Calculated properties

We ran r2SCAN+rVV10 on antipolar ZrO2 (orthorhombic, Pbca, No. 61) with site occupancies of 3.12% La (cation) and 1.56% Cl (anion) (relaxed lattice parameters and positions (zero stress), one Zr31LaO63Cl SQS, no configurational averaging) and found that its mean net Bader charge of La is 2.16 e, its mean net Bader charge of Zr is 2.68 e, its mean net Bader charge of O is -1.34 e and its mean net Bader charge of Cl is -0.69 e.